| Formula | Space group | Method | Shear modulus [GPa] | Elastic modulus [GPa] |
|---|---|---|---|---|
| Fe3Ge | Pm-3m | r2SCAN+rVV10 | 77 | 201 |
| Fe7PtN2 | Fm-3m | r2SCAN | 82 | 219 |
| GdNi3 | R-3m | r2SCAN | 58 | 154 |
| PrMg2Rh | Cmcm | r2SCAN | 27 | 70 |
| HfZrGe4 | Amm2 | r2SCAN | 78 | 191 |
| GdTe3 | Cmcm | r2SCAN+rVV10 | 25 | 64 |
| Ti3Mo13 | Amm2 | r2SCAN+rVV10 | 107 | 280 |
| CaMnSnO4 | Pmc2_1 | r2SCAN+U | 60 | 157 |
| CrNi6Ga | P4/mmm | r2SCAN | 91 | 237 |
| La2ZrO5 | Pnma | r2SCAN | 72 | 189 |
| Sc2CuAl3 | R-3m | PBEsol | 69 | 168 |
| InGeTe3 | P-31m | r2SCAN | 12 | 29 |
| WC-type ZrTe | - | r2SCAN | 58 | 147 |
| Rh4ZnSi2 | I4/mmm | r2SCAN | 90 | 237 |
| Mn2Ga3 | P-3m1 | r2SCAN | 51 | 125 |
| Co2AlSi | Fm-3m | r2SCAN | 123 | 312 |
| K2Ag5In4 | Fmmm | r2SCAN | 16 | 43 |
| In4SbS8 | Cm | r2SCAN | 12 | 30 |
| BiFeO4 | I4_1md | r2SCAN+U | 75 | 197 |
| Mg6Ag5Tl | Cmmm | r2SCAN | 29 | 75 |
| LaMg4Ni | Pmma | r2SCAN | 18 | 48 |
| Ge2TeSe | R-3m | r2SCAN+rVV10 | 49 | 114 |
| Ca3AsP2 | P-62m | r2SCAN+rVV10 | 35 | 86 |
| Cu3NiO(PO4)2 | P21/c | r2SCAN+U | 60 | 155 |